Calculated properties

| Compound | Case | Method | Remark | Result |
|---|---|---|---|---|
| OH-functionalized Si(100)-(2×1) with one OH/H pair on each dimer, identically oriented throughout the row | reaction O-H* + O-InMe2* → (O)2InMe* + CH4 (later ligand exchange; following O-H* + InMe3 → O-InMe2* + CH4; the grafted In is bonded to one O and one OH of the surface), computational cell spanning 1.18 nm^2 | r2SCAN+rVV10 | this method missed its lab check on barriers | activation energy Ea 1.09 eV; reverse barrier height measured from the adsorbed product state 1.30 eV |
| indium gallium oxide (amorphous, 2 In per 1 Ga) | O atom (neighbours Ga at 1.85 Å (which has 4 O), In at 2.19 Å (5 O), In at 2.20 Å (6 O), In at 2.39 Å (6 O); 2.52 Å from the defect) at an O vacancy (charge +2; the missing O was bonded to 3 In; nearest metals In at 1.8 Å, In at 2.1 Å, In at 2.5 Å, In at 3.3 Å and Ga at 3.3 Å) | LAK on r2SCAN geometries | such values missed their lab check; a learned potential made the glass; includes a lasting rearrangement of the glass; the sign means little, as η is near 1 | NQCC C_Q for ¹⁷O -2.58 MHz; EFG tensor asymmetry 0.93 |